Compound	Symmetry	Case	Method	Mean outward NN displacement Δr around the defect [Å]	Maximum change in position of a host atom [Å]
orthorhombic Mo3ReS6Se2	Pmm2	neutral sulfur vacancy (V_S) (next to 2 Mo and 1 Re), 24 atoms/cell	r²SCAN+D3(BJ)	0.057	0.130